Q: What does GGA-PBEsol give for Sn4AuCuMg2Ba4 (Imm2, no. 44)?
A: The cell volume per atom is 32 Å³/atom.